Relaxed structures from a DFT study of Al on Si's site next to Be on Si's site in SiC (P63mc)

They can include metastable forms and reference structures, such as a clean host or a free molecule. Learned potentials proposed many of the starting structures, and made any amorphous part.

A periodic cell (AlBeC200Si198, net moment 1 μB), relaxed in HSE06:
400
Lattice="15.3638 0 0 -7.6819 13.3055 0 0 0 20.1123" pbc="T T T"
Si 10.755 2.662 -0.002
Si -3.073 5.323 -0.001
Si 9.218 5.323 -0.001
Si -4.609 7.984 -0.001
Si -1.537 7.984 -0.002
Si 1.536 7.984 -0.002
Si 4.609 7.984 -0.002
Si 7.682 7.984 -0.002
Si 3.073 10.645 -0.002
C -0.001 0.003 1.882
C 3.073 0.004 1.88
C 6.146 0.003 1.882
C 9.219 0.002 1.884
C 12.29 0.002 1.884
C -1.537 2.664 1.884
C 1.535 2.664 1.881
C 4.61 2.664 1.881
C 7.683 2.664 1.884
C 10.755 2.663 1.885
C -3.073 5.325 1.886
C -0.001 5.325 1.884
C 3.073 5.325 1.883
C 6.146 5.325 1.884
C 9.219 5.325 1.886
C -4.609 7.985 1.885
C -1.537 7.985 1.885
C 1.536 7.985 1.885
C 4.609 7.985 1.885
C 7.683 7.985 1.885
C -6.145 10.648 1.883
C -3.073 10.648 1.883
C 0 10.646 1.884
C 3.073 10.646 1.885
C 6.145 10.646 1.884
Si -0.001 1.777 2.511
Si 3.073 1.778 2.509
Si 6.146 1.777 2.511
Si 9.218 1.776 2.513
Si 12.291 1.776 2.513
Si -1.537 4.437 2.513
Si 1.536 4.438 2.51
Si 4.609 4.438 2.51
Si 7.682 4.437 2.513
Si 10.755 4.437 2.514
Si -3.073 7.098 2.514
Si -0.001 7.099 2.513
Si 3.073 7.098 2.513
Si 6.146 7.099 2.513
Si 9.219 7.098 2.514
Si -4.609 9.76 2.51
Si -1.538 9.761 2.509
Si 1.536 9.759 2.512
Si 4.609 9.759 2.512
Si 7.683 9.761 2.509
Si -6.145 12.424 2.51
Si -3.074 12.424 2.51
Si 0.001 12.421 2.51
Si 3.073 12.42 2.512
Si 6.145 12.421 2.51
C -0.001 1.777 4.402
C 3.073 1.781 4.395
C 6.147 1.777 4.402
C 9.219 1.776 4.405
C 12.291 1.776 4.405
C -1.537 4.438 4.405
C 1.535 4.441 4.401
C 4.61 4.441 4.401
C 7.683 4.438 4.405
C 10.755 4.438 4.406
C -3.074 7.1 4.407
C -0.002 7.101 4.406
C 3.073 7.099 4.406
C 6.147 7.101 4.406
C 9.22 7.1 4.407
C -4.609 9.762 4.403
C -1.536 9.761 4.404
C 1.536 9.759 4.405
C 4.609 9.759 4.405
C 7.681 9.761 4.404
C -6.145 12.428 4.399
C -3.073 12.428 4.399
C 0.002 12.42 4.401
C 3.073 12.42 4.404
C 6.143 12.42 4.401
Si 3.073 0.006 5.037
Si 6.149 0.002 5.021
Si 9.219 0.002 5.025
Si 12.29 0.002 5.025
Si 15.36 0.002 5.021
Si -1.537 2.663 5.026
Si 1.537 2.664 5.02
Si 4.608 2.664 5.02
Si 7.682 2.663 5.026
Si 10.755 2.663 5.027
Si -3.073 5.324 5.027
Si -0.001 5.325 5.025
Si 3.073 5.324 5.025
Si 6.146 5.325 5.025
Si 9.219 5.324 5.027
Si -4.609 7.989 5.028
Si -1.54 7.989 5.027
Si 1.535 7.986 5.027
Si 4.61 7.986 5.027
Si 7.685 7.989 5.027
Si -0.001 10.649 5.025
Si 3.073 10.647 5.025
Si 6.146 10.649 5.025
Si -6.134 10.662 5.019
Si -3.084 10.662 5.019
C 3.073 0.015 6.898
C 6.158 0.003 6.901
C 9.221 0.002 6.911
C 12.288 0.002 6.911
C 15.351 0.003 6.901
C -1.539 2.663 6.912
C 1.536 2.667 6.9
C 4.609 2.667 6.9
C 7.684 2.663 6.912
C 10.755 2.663 6.913
C -3.074 5.323 6.914
C 0 5.326 6.911
C 3.073 5.323 6.911
C 6.145 5.326 6.911
C 9.219 5.323 6.914
C -4.609 7.982 6.916
C -1.536 7.986 6.914
C 1.536 7.985 6.914
C 4.61 7.985 6.914
C 7.681 7.986 6.914
C -2.997 10.608 6.886
C 0.004 10.644 6.912
C 3.073 10.644 6.912
C 6.141 10.644 6.912
C 9.142 10.608 6.886
Si 1.523 0.878 7.54
Si 4.622 0.878 7.54
Si 7.687 0.89 7.544
Si 10.755 0.889 7.543
Si 13.822 0.89 7.544
Si -0.003 3.547 7.543
Si 3.073 3.543 7.539
Si 6.148 3.547 7.543
Si 9.219 3.549 7.543
Si 12.29 3.549 7.543
Si -1.54 6.207 7.545
Si 1.537 6.209 7.543
Si 4.608 6.209 7.543
Si 7.685 6.207 7.545
Si 10.755 6.207 7.544
Si -0.001 8.873 7.546
Si 3.073 8.871 7.544
Si 6.146 8.873 7.546
Si 1.54 11.538 7.546
Si 4.606 11.538 7.546
Si -3.089 8.871 7.558
Si 9.234 8.871 7.558
Si -1.532 11.553 7.555
Si 7.678 11.553 7.555
Be -4.609 11.673 7.643
C -4.609 11.354 9.348
C 1.45 0.921 9.39
C 4.695 0.921 9.39
C 7.703 0.887 9.434
C 10.755 0.888 9.434
C 13.807 0.886 9.434
C 3.073 3.543 9.429
C -0.009 3.56 9.432
C 6.154 3.56 9.432
C 9.22 3.55 9.434
C 12.289 3.55 9.434
C -1.538 6.209 9.434
C 1.537 6.209 9.434
C 4.608 6.209 9.434
C 7.683 6.209 9.434
C 10.755 6.208 9.436
C -3.068 8.851 9.439
C 0.003 8.87 9.436
C 3.073 8.87 9.435
C 6.142 8.87 9.436
C 9.213 8.851 9.439
C -1.528 11.534 9.438
C 1.54 11.532 9.435
C 4.606 11.532 9.435
C 7.673 11.534 9.438
Al 3.073 0.036 10.017
Si 1.527 2.656 10.045
Si 4.618 2.656 10.045
Si 6.157 0.013 10.053
Si 9.225 0.001 10.058
Si 12.284 0.001 10.058
Si 15.353 0.013 10.053
Si 7.685 2.661 10.055
Si 10.755 2.661 10.056
Si 13.825 2.661 10.055
Si -3.073 5.321 10.059
Si 0.001 5.324 10.058
Si 3.073 5.315 10.054
Si 6.144 5.324 10.058
Si 9.218 5.321 10.059
Si -1.525 7.979 10.064
Si 1.539 7.981 10.057
Si 4.606 7.981 10.057
Si 7.67 7.979 10.064
Si 10.755 7.978 10.067
Si -3.057 10.637 10.061
Si 0.005 10.645 10.059
Si 3.073 10.643 10.058
Si 6.14 10.645 10.059
Si 9.203 10.637 10.061
C 1.537 2.653 11.936
C 4.609 2.653 11.936
C 7.682 2.659 11.941
C 10.755 2.66 11.942
C 13.827 2.659 11.941
C -3.073 5.321 11.943
C 0.001 5.319 11.942
C 3.073 5.317 11.94
C 6.144 5.319 11.942
C 9.218 5.321 11.943
C -1.533 7.979 11.946
C 1.537 7.98 11.943
C 4.608 7.98 11.943
C 7.678 7.979 11.946
C 10.755 7.98 11.947
C -3.067 10.638 11.947
C 0.002 10.642 11.944
C 3.073 10.642 11.943
C 6.143 10.642 11.944
C 9.213 10.638 11.947
C -1.534 13.303 11.942
C 1.538 13.303 11.944
C 4.607 13.303 11.944
C 7.68 13.303 11.942
C -4.609 13.278 11.999
Si 0.001 1.769 12.569
Si 3.073 1.756 12.565
Si 6.144 1.769 12.569
Si 9.218 1.772 12.571
Si 12.291 1.772 12.571
Si -1.536 4.432 12.571
Si 1.538 4.426 12.568
Si 4.608 4.426 12.568
Si 7.681 4.432 12.571
Si 10.755 4.433 12.571
Si -3.071 7.093 12.574
Si 0.003 7.092 12.574
Si 3.073 7.091 12.571
Si 6.142 7.092 12.574
Si 9.217 7.093 12.574
Si -4.609 9.757 12.571
Si -1.533 9.754 12.575
Si 1.537 9.755 12.573
Si 4.608 9.755 12.573
Si 7.678 9.754 12.575
Si -6.143 12.418 12.577
Si -3.076 12.418 12.577
Si -0.001 12.418 12.571
Si 3.073 12.417 12.573
Si 6.146 12.418 12.571
C 0 1.771 14.462
C 3.073 1.774 14.463
C 6.146 1.771 14.462
C 9.218 1.773 14.463
C 12.291 1.773 14.463
C -1.537 4.433 14.462
C 1.536 4.432 14.461
C 4.609 4.432 14.461
C 7.682 4.433 14.462
C 10.755 4.434 14.463
C -3.072 7.095 14.464
C 0.001 7.093 14.464
C 3.073 7.093 14.462
C 6.144 7.093 14.464
C 9.218 7.095 14.464
C -4.609 9.757 14.464
C -1.534 9.754 14.466
C 1.537 9.755 14.464
C 4.608 9.755 14.464
C 7.68 9.754 14.466
C -6.154 12.411 14.473
C -3.065 12.411 14.473
C 0.002 12.416 14.463
C 3.073 12.416 14.464
C 6.143 12.416 14.463
Si -1.536 2.659 15.083
Si 1.537 2.658 15.082
Si 4.608 2.658 15.082
Si 7.681 2.659 15.083
Si 10.755 2.66 15.083
Si -3.073 5.32 15.084
Si 0.001 5.319 15.083
Si 3.073 5.318 15.082
Si 6.144 5.319 15.083
Si 9.218 5.32 15.084
Si -4.609 7.983 15.084
Si -1.535 7.981 15.085
Si 1.537 7.981 15.084
Si 4.608 7.981 15.084
Si 7.68 7.981 15.085
Si -3.07 10.642 15.087
Si 0.001 10.643 15.084
Si 3.073 10.643 15.085
Si 6.144 10.643 15.084
Si 9.216 10.642 15.087
Si -4.609 13.301 15.078
Si -1.535 13.303 15.086
Si 1.537 13.304 15.084
Si 4.609 13.304 15.084
Si 7.68 13.303 15.086
C 6.147 0 16.972
C 9.219 0 16.97
C 12.291 0 16.97
C 15.362 0 16.972
C -1.537 2.661 16.969
C 1.536 2.66 16.969
C 4.61 2.66 16.969
C 7.682 2.661 16.969
C 10.755 2.661 16.97
C -3.073 5.322 16.97
C 0 5.321 16.969
C 3.073 5.321 16.968
C 6.145 5.321 16.969
C 9.218 5.322 16.97
C -4.609 7.982 16.97
C -1.536 7.982 16.971
C 1.537 7.982 16.97
C 4.609 7.982 16.97
C 7.681 7.982 16.971
C -3.072 10.642 16.973
C 0 10.644 16.971
C 3.073 10.644 16.971
C 6.145 10.644 16.971
C 9.218 10.642 16.973
C -4.609 13.304 16.968
Si 1.536 0.886 17.596
Si 4.609 0.886 17.596
Si 7.682 0.887 17.598
Si 10.755 0.887 17.598
Si 13.827 0.887 17.598
Si 0 3.547 17.597
Si 3.073 3.547 17.596
Si 6.145 3.547 17.597
Si 9.218 3.548 17.598
Si 12.291 3.548 17.598
Si -1.536 6.208 17.598
Si 1.536 6.208 17.597
Si 4.609 6.208 17.597
Si 7.681 6.208 17.598
Si 10.755 6.209 17.598
Si -3.073 8.869 17.599
Si 0 8.87 17.598
Si 3.073 8.87 17.598
Si 6.145 8.87 17.598
Si 9.218 8.869 17.599
Si -4.609 11.531 17.597
Si -1.536 11.531 17.598
Si 1.536 11.531 17.598
Si 4.609 11.531 17.598
Si 7.682 11.531 17.598
C 1.536 0.888 19.488
C 4.609 0.888 19.488
C 7.683 0.888 19.49
C 10.755 0.888 19.49
C 13.826 0.888 19.49
C -0.001 3.549 19.489
C 3.073 3.549 19.488
C 6.146 3.549 19.489
C 9.219 3.549 19.49
C 12.291 3.549 19.49
C -1.537 6.21 19.49
C 1.536 6.21 19.489
C 4.609 6.21 19.489
C 7.682 6.21 19.49
C 10.755 6.21 19.49
C -3.073 8.871 19.491
C 0 8.871 19.49
C 3.073 8.871 19.49
C 6.145 8.871 19.49
C 9.218 8.871 19.491
C -4.609 11.532 19.489
C -1.536 11.532 19.49
C 1.536 11.532 19.49
C 4.609 11.532 19.49
C 7.681 11.532 19.49
Si 0 0.002 20.109
Si 3.073 0.002 20.108
Si 6.146 0.002 20.109
Si 9.219 0.001 20.11
Si 12.291 0.001 20.11
Si -1.537 2.662 20.11
Si 1.536 2.662 20.108
Si 4.609 2.662 20.108
Si 7.682 2.662 20.11
Si 0 5.323 20.11
Si 3.073 5.323 20.109
Si 6.146 5.323 20.11
Si -6.145 10.646 20.109
Si -3.073 10.646 20.109
Si 0 10.645 20.109
Si 6.145 10.645 20.109

A periodic cell (AlBeC200Si198, charge -1, net moment 2 μB), relaxed in HSE06:
400
Lattice="15.3638 0 0 -7.6819 13.3055 0 0 0 20.1123" pbc="T T T"
Si 3.073 0.001 -0.002
Si 6.145 0 -0.001
Si 4.61 2.662 -0.001
Si 10.755 2.662 -0.001
Si -3.073 5.322 -0.001
Si 0.001 5.323 -0.002
Si 3.074 5.323 -0.001
Si 6.146 5.323 0
Si 9.219 5.322 0
Si -4.61 7.984 -0.001
Si -1.536 7.984 -0.002
Si 1.537 7.984 0
Si 4.61 7.984 0
Si 7.682 7.984 0
Si -6.146 10.645 -0.001
Si -3.073 10.644 -0.001
Si 0 10.644 -0.001
Si 3.073 10.644 -0.002
Si 6.146 10.645 -0.001
C 0.001 -0.001 1.876
C 3.073 0.001 1.882
C 6.145 0 1.884
C 12.291 0.001 1.881
C -1.535 2.662 1.878
C 1.541 2.664 1.877
C 4.61 2.662 1.883
C 7.68 2.662 1.881
C 10.753 2.661 1.881
C -3.073 5.323 1.881
C 0.002 5.324 1.881
C 3.074 5.324 1.884
C 6.146 5.323 1.885
C 9.219 5.322 1.885
C -4.61 7.985 1.882
C -1.535 7.985 1.882
C 1.537 7.984 1.885
C 4.61 7.984 1.886
C 7.682 7.984 1.886
C -6.146 10.645 1.883
C -3.073 10.645 1.884
C 0 10.644 1.884
C 3.073 10.644 1.883
C 6.146 10.645 1.884
C 1.535 13.304 1.879
Si 0.005 1.774 2.503
Si 3.074 1.775 2.512
Si 6.146 1.775 2.514
Si 9.215 1.773 2.51
Si 12.291 1.777 2.513
Si -1.535 4.437 2.512
Si 1.537 4.436 2.513
Si 4.61 4.436 2.515
Si 7.683 4.435 2.516
Si 10.756 4.434 2.518
Si -3.073 7.099 2.511
Si 0 7.096 2.515
Si 3.074 7.097 2.515
Si 6.147 7.097 2.516
Si 9.219 7.096 2.516
Si -4.61 9.758 2.515
Si -1.537 9.757 2.514
Si 1.537 9.758 2.515
Si 4.61 9.759 2.515
Si 7.682 9.759 2.516
Si -6.146 12.42 2.514
Si -3.074 12.419 2.514
Si 0 12.418 2.513
Si 3.072 12.42 2.509
Si 6.147 12.421 2.513
C 0.016 1.772 4.379
C 3.076 1.775 4.402
C 6.144 1.774 4.404
C 9.21 1.769 4.39
C 12.292 1.779 4.397
C -1.533 4.438 4.395
C 1.539 4.436 4.404
C 4.611 4.436 4.406
C 7.683 4.435 4.406
C 10.756 4.433 4.405
C -3.072 7.103 4.393
C 0.001 7.097 4.405
C 3.074 7.098 4.406
C 6.147 7.097 4.407
C 9.219 7.096 4.406
C -4.612 9.76 4.406
C -1.537 9.758 4.405
C 1.537 9.758 4.406
C 4.61 9.76 4.406
C 7.681 9.759 4.406
C -6.148 12.421 4.4
C -3.075 12.419 4.405
C -0.002 12.417 4.404
C 3.069 12.418 4.399
C 6.148 12.421 4.401
Si -0.006 0.014 5.04
Si 3.068 0.001 5.028
Si 6.143 0 5.027
Si 9.217 0.001 5.027
Si 12.301 0.012 5.017
Si -1.52 2.653 5.017
Si 1.539 2.66 5.025
Si 4.61 2.661 5.028
Si 7.682 2.658 5.028
Si 10.746 2.653 5.035
Si -3.068 5.326 5.032
Si -0.002 5.318 5.028
Si 3.074 5.323 5.029
Si 6.148 5.322 5.029
Si 9.224 5.319 5.031
Si -4.607 7.984 5.028
Si -1.538 7.983 5.029
Si 1.536 7.983 5.028
Si 4.611 7.985 5.029
Si 7.684 7.985 5.029
Si -3.075 10.645 5.028
Si -0.001 10.644 5.029
Si 3.075 10.648 5.028
Si -6.149 10.652 5.029
Si 6.146 10.651 5.029
C -1.427 2.612 6.849
C 0.005 0.013 6.896
C 3.07 0.002 6.913
C 10.678 2.616 6.883
C 1.565 2.664 6.91
C 4.612 2.662 6.913
C 7.666 2.661 6.914
C 0.005 5.323 6.913
C 3.079 5.325 6.914
C 6.148 5.324 6.915
C 9.221 5.319 6.915
C -3.056 5.379 6.884
C -4.613 7.99 6.913
C -1.529 7.992 6.914
C 1.538 7.984 6.914
C 4.613 7.985 6.915
C 7.682 7.984 6.914
C -3.076 10.646 6.914
C -0.002 10.642 6.914
C 3.069 10.641 6.914
C 6.146 10.645 6.915
C 9.21 10.655 6.915
C 4.501 13.249 6.872
C -1.542 13.303 6.912
C 1.52 13.288 6.912
Si 1.516 0.895 7.543
Si 4.604 0.89 7.543
Si 7.675 0.889 7.543
Si 0.018 3.529 7.541
Si 3.082 3.55 7.543
Si 6.144 3.548 7.542
Si 9.217 3.535 7.537
Si -1.54 6.208 7.537
Si 1.539 6.206 7.544
Si 4.613 6.211 7.543
Si 7.689 6.207 7.542
Si 10.769 6.2 7.539
Si -3.072 8.869 7.541
Si 0 8.871 7.543
Si 3.076 8.867 7.546
Si 6.149 8.873 7.544
Si 9.215 8.876 7.544
Si -4.615 11.536 7.542
Si -1.539 11.53 7.542
Si 1.533 11.528 7.545
Si 7.662 11.565 7.547
Si 10.734 0.906 7.552
Al 12.287 3.495 7.569
Si 4.621 11.527 7.558
Be 13.917 0.956 7.683
C 1.533 0.888 9.435
C 4.607 0.887 9.435
C 7.679 0.886 9.436
C 10.749 0.888 9.441
C 0 3.544 9.435
C 3.074 3.548 9.436
C 6.145 3.548 9.436
C 9.219 3.545 9.436
C -1.537 6.208 9.435
C 1.537 6.208 9.435
C 4.611 6.21 9.435
C 7.684 6.209 9.435
C 10.759 6.206 9.435
C -3.072 8.87 9.434
C 0 8.87 9.436
C 3.073 8.87 9.436
C 6.147 8.871 9.436
C 9.219 8.872 9.435
C -4.61 11.532 9.434
C -1.538 11.531 9.435
C 1.535 11.53 9.437
C 4.609 11.53 9.441
C 7.679 11.535 9.437
C 13.821 0.887 9.45
C 12.292 3.542 9.53
Si 12.307 0.016 10.044
Si 15.338 0.015 10.046
Si 3.065 0.002 10.053
Si 6.144 0 10.055
Si 9.22 0.002 10.057
Si 13.818 2.642 10.061
Si 1.531 2.66 10.054
Si 4.609 2.662 10.055
Si 7.686 2.662 10.055
Si 10.765 2.664 10.071
Si -0.004 5.315 10.051
Si 3.073 5.321 10.055
Si 6.148 5.322 10.054
Si 9.224 5.318 10.051
Si 12.295 5.305 10.065
Si -1.537 7.977 10.054
Si 1.536 7.981 10.055
Si 4.611 7.984 10.056
Si 7.683 7.983 10.054
Si 10.756 7.978 10.052
Si -3.075 10.644 10.054
Si -0.001 10.643 10.055
Si 3.074 10.647 10.057
Si 6.147 10.649 10.057
Si 9.214 10.649 10.053
C 3.072 0 11.942
C 6.144 -0.001 11.942
C 1.538 2.66 11.944
C 4.609 2.661 11.943
C 7.68 2.66 11.944
C 0 5.322 11.942
C 3.073 5.322 11.943
C 6.146 5.322 11.942
C 9.219 5.321 11.942
C -4.609 7.984 11.942
C -1.537 7.984 11.943
C 1.536 7.983 11.942
C 4.609 7.983 11.943
C 7.682 7.983 11.942
C -6.146 10.645 11.941
C -3.074 10.644 11.942
C -0.001 10.644 11.943
C 3.071 10.644 11.944
C 6.145 10.645 11.944
C -7.678 13.303 11.947
C 1.533 13.304 11.946
C 4.603 13.303 11.945
C -1.527 2.659 11.962
C 10.745 2.655 11.962
C -3.072 5.331 11.958
Si 0 1.771 12.575
Si 3.071 1.774 12.569
Si 6.145 1.774 12.569
Si 9.216 1.772 12.577
Si 12.293 1.773 12.572
Si -1.537 4.432 12.573
Si 1.535 4.434 12.569
Si 4.609 4.435 12.569
Si 7.684 4.434 12.569
Si 10.757 4.433 12.573
Si -3.073 7.097 12.575
Si -0.001 7.094 12.568
Si 3.073 7.096 12.569
Si 6.146 7.096 12.569
Si 9.22 7.095 12.568
Si -4.611 9.757 12.568
Si -1.537 9.756 12.569
Si 1.536 9.757 12.569
Si 4.609 9.759 12.569
Si 7.682 9.758 12.569
Si -6.148 12.419 12.569
Si -3.075 12.418 12.568
Si -0.001 12.418 12.57
Si 3.073 12.42 12.57
Si 6.144 12.423 12.567
C 0.004 1.772 14.469
C 3.073 1.774 14.463
C 6.145 1.774 14.463
C 9.215 1.772 14.469
C 12.291 1.773 14.468
C -1.536 4.437 14.468
C 1.537 4.435 14.463
C 4.609 4.435 14.462
C 7.682 4.435 14.463
C 10.754 4.436 14.467
C -3.073 7.1 14.468
C 0 7.097 14.463
C 3.073 7.096 14.462
C 6.146 7.096 14.462
C 9.219 7.096 14.463
C -4.61 9.757 14.462
C -1.537 9.758 14.462
C 1.536 9.757 14.463
C 4.609 9.757 14.463
C 7.682 9.757 14.463
C -6.144 12.417 14.464
C -3.073 12.418 14.462
C -0.002 12.418 14.463
C 3.071 12.418 14.465
C 6.145 12.418 14.464
Si 0.001 -0.001 15.083
Si 3.072 -0.001 15.082
Si 6.145 -0.001 15.082
Si 9.217 -0.001 15.085
Si 12.291 0 15.083
Si -1.535 2.661 15.083
Si 1.537 2.661 15.084
Si 4.609 2.661 15.082
Si 7.681 2.66 15.084
Si 10.754 2.66 15.083
Si -3.072 5.323 15.084
Si 0 5.322 15.083
Si 3.072 5.322 15.082
Si 6.146 5.322 15.082
Si 9.219 5.322 15.083
Si -4.609 7.984 15.084
Si -1.536 7.984 15.084
Si 1.536 7.983 15.082
Si 4.609 7.984 15.082
Si 7.682 7.983 15.082
Si -6.145 10.645 15.082
Si -3.073 10.644 15.082
Si -0.001 10.644 15.082
Si 3.072 10.645 15.083
Si 6.145 10.646 15.082
C 0 -0.001 16.97
C 3.073 0 16.969
C 6.145 0 16.969
C 9.217 -0.001 16.971
C 12.291 -0.001 16.97
C -1.536 2.661 16.97
C 1.538 2.662 16.97
C 4.61 2.661 16.969
C 7.681 2.662 16.971
C 10.754 2.661 16.971
C -3.073 5.323 16.971
C 0.001 5.323 16.97
C 3.074 5.323 16.969
C 6.146 5.323 16.969
C 9.218 5.323 16.97
C -4.61 7.984 16.97
C -1.536 7.984 16.97
C 1.537 7.983 16.969
C 4.609 7.983 16.969
C 7.682 7.983 16.969
C -6.145 10.644 16.969
C -3.073 10.644 16.969
C 0 10.644 16.969
C 3.073 10.644 16.97
C 6.145 10.644 16.969
Si 1.537 0.887 17.597
Si 4.609 0.887 17.597
Si 7.681 0.887 17.598
Si 10.755 0.887 17.598
Si 13.827 0.887 17.597
Si 0 3.548 17.597
Si 3.074 3.549 17.597
Si 6.145 3.549 17.598
Si 9.218 3.549 17.598
Si 12.291 3.548 17.597
Si -1.536 6.209 17.598
Si 1.537 6.21 17.598
Si 4.61 6.21 17.598
Si 7.682 6.21 17.598
Si 10.754 6.209 17.598
Si -3.073 8.87 17.598
Si 0.001 8.87 17.598
Si 3.073 8.87 17.598
Si 6.146 8.871 17.598
Si 9.218 8.871 17.598
Si -4.609 11.531 17.597
Si -1.537 11.531 17.598
Si 1.536 11.531 17.598
Si 4.609 11.531 17.598
Si 7.682 11.531 17.597
C 1.537 0.888 19.487
C 4.609 0.888 19.489
C 7.681 0.887 19.489
C 10.754 0.887 19.489
C 13.828 0.887 19.487
C 0.001 3.549 19.488
C 3.075 3.55 19.488
C 6.145 3.55 19.489
C 9.218 3.549 19.489
C 12.291 3.549 19.488
C -1.536 6.21 19.489
C 1.538 6.21 19.489
C 4.61 6.21 19.49
C 7.682 6.21 19.49
C 10.754 6.21 19.489
C -3.073 8.871 19.489
C 0.001 8.871 19.489
C 3.073 8.87 19.49
C 6.146 8.87 19.49
C 9.218 8.871 19.489
C -4.609 11.532 19.489
C -1.536 11.531 19.489
C 1.536 11.53 19.489
C 4.609 11.531 19.489
C 7.682 11.53 19.488
Si 0 -0.001 20.107
Si 9.218 0 20.109
Si 12.291 0.001 20.11
Si -1.536 2.662 20.109
Si 1.538 2.663 20.108
Si 7.681 2.662 20.11
